Computed values

When a free-standing (0001) film of 6 cation layers cut from wurtzite (P63mc) AlN (2×2 cell, with 1 × (NH2⁻ added on the positive face and H⁺ added on the negative face) per 33 Å² cell) is calculated with r2SCAN+rVV10 (remark: not checked against measurements; without spin, though a triplet is lower in r2SCAN+rVV10; it may have no barrier to the lower form; only metastable), the average M–N_4c bond length on the positive polar face is 1.90 Å, the mean Bader charge of 4-coordinate nitrogen at the positively polarised face is -2.44 e, the d$_{avg}$(NH$_2$–cation) for 2-fold coordination at the positive polar surface is 2.04 Å and the average Bader charge q$_B$ of NH$_2$ bridging 2 cations on the positively polarised face is -0.91 e.